Simulation summary

formula  space group  system  theory  remark  result
Mn3CuSn2S8  R3m  neutral Cu-on-S antisite defect (4-fold site), 28-atom host supercell  GGA-PBEsol  -  mean outward displacement of first-shell atoms from the defect site 0.158 angstrom; largest displacement of a host atom 0.412 angstrom
D022 VAl3  I4/mmm  substitutional Si impurity at the vanadium site, 1 of 9 replaced  r²SCAN  -  substitution energy E_sub 3.64 eV
Tl2Se5  C2/m  (110) surface, 12.3 Å film  GGA-PBEsol  doubtful: this method may have relaxed the cell to another structure than the given one  conduction band minimum below the vacuum level 3.89 eV
Y2Ir4CuP3  P-4m2  neutral Y-site vacancy, 40-atom host supercell  r²SCAN  -  mean outward displacement of first-shell atoms from the defect site -0.009 angstrom; largest displacement of a host atom 0.050 angstrom
W6PCl17  Imm2  neutral W-site vacancy (8-fold site), 24-atom host supercell  r2SCAN+D3(BJ)  doubtful  calculated energy gap between occupied and unoccupied states 0.288 eV
TiCu3(10-10) slab  P63/mmc  t_film = 9.2 Å  PET-OMAD-S (machine-learned potential)  -  specific surface energy 1.65 J/m^2
ZrVRh6  P4/mmm  substitutional Mo impurity at the vanadium site, 1 of 4 replaced  BEEF-vdW  doubtful: it includes the strain energy of another functional's geometry  substitution energy E_sub 0.42 eV
Ba4SnP  P4/mmm  (101) surface, 9.1 Å film  r²SCAN  -  mean NN distance 3.387 angstrom; slab thickness between the outermost nuclei 7.271 angstrom; minimum nearest-neighbour distance 3.312 angstrom